Simulation summary

compound, symmetry, functional, remark, result
Ag3AsO4, R3c, HSE06 + spin-orbit coupling, -, intrinsic Saa(900 K) -653 μV K⁻¹; intrinsic Seebeck coefficient along the c axis at 900 K -676 μV K⁻¹
Li3PrBi2, P-3m1, r2SCAN + spin-orbit coupling, "The undoped crystal's own electrons and holes change the coefficient by 10 μV/K or more up to 10²⁰ per cm³ at 300 K, up to 10²⁰ at 600 K and up to 10²⁰ at 900 K, and the second set's often at heavier doping and lower temperature too. Those values, of which some even have their sign reversed, hang on the overlap, and on giving electrons and holes the same relaxation time. r2SCAN can close a real gap. In the DFT code and without spin-orbit coupling, HSE06 gives these bands no gap", Seebeck coefficient S of the undoped material at 300 K -13 μV K⁻¹; Seebeck coefficient S of the undoped material at 600 K -21 μV K⁻¹; Seebeck coefficient S of the undoped material at 900 K -23 μV K⁻¹